Calculated properties

- rhombohedral GaAlAsSb (space group R3m): HSE06 hybrid DFT calculated smallest direct gap 1.239 eV
- zinc-blende SiGe, (001) plane strained biaxially by -2.25%: HSE06 hybrid DFT calculated smallest direct gap 2.714 eV